Q: What does r²SCAN+rVV10 give for Hf3Ru2Au (P4/mmm, No. 123)?
A: The electronic DOS in a window of about ±0.2 eV centered on the Fermi energy is 0.440 states/eV per atom.

Q: What does r²SCAN+SOC give for Rh5Mg (Cmmm, No. 65)?
A: The electronic DOS in a window of about ±0.2 eV centered on the Fermi energy is 1.167 states/eV per atom.